DFT results

- beta-Si3N4, Al_Si–Ge_Si complex: hybrid DFT (HSE06) (remark: Al_Si–Ge_Si(-3) has rearranged away from the named sites; some electrons of Al_Si–Ge_Si(-3) may be the host's own) association energy ((Al_Si–Ge_Si)′′′ from Al_Si′ + Ge_Si′′, positive if bound) -0.67 eV
- ZnO, Al_Zn–Cl_O complex: hybrid DFT (HSE06) association energy ((Al_Zn–Cl_O)^•• from Al_Zn^• + Cl_O^•, positive if bound) -0.90 eV